Calculated properties

Crystal  Space group  System  Functional  Mean outward shift of the defect site's first shell of neighbours [Å]  Largest shift of a host atom [Å]
rhombohedral NbZr4CN4  R3m, No. 160  neutral vacancy on the zirconium sublattice (V(Zr)) (site 4 of 4), supercell of 30 atoms  r²SCAN  0.117  0.153
tetragonal CuMn2Ge  P4/mmm, No. 123  neutral copper-on-manganese antisite defect (Cu(Mn)), supercell of 32 atoms  r²SCAN  -0.018  0.060